Computed values

Ba2IrO4 (space group I4/mmm), (001) surface, 6.5 Å film by LDA → work function 2.26 eV
cubic potassium (K) (space group Im3̄m, no. 229), (110) slab, 11.1-Å-thick slab by r2SCAN (remark: doubtful: the k-mesh, or the interpolation on it, may be too coarse) → work function 2.47 eV [experimental value: work function = 2.39 eV (single crystal, (110) face)]
tantalum disulfide (TaS₂), V_{Ta}[0] center in a sheet, periodic cell with 36 atoms by LDA → work function 5.51 eV
anti-NiAs-type rhodium monoboride, (101̄0) slab, 8.7-Å-thick slab by PBEsol → work function 4.42 eV